GdMgRuB6 in Pbam | r2SCAN | bulk modulus: 204 GPa